r²SCAN run on monoclinic Sr₂(O₂)F₂ [No. 12], (110) surface plane, outermost layer SrF, subsurface O finished: surface energy γ = 0.8 J/m2
r²SCAN run on trigonal LaScRh₂Ga₂ [No. 164], (0001) surface plane, outermost layer La, subsurface Ga finished: WF = 3.0 eV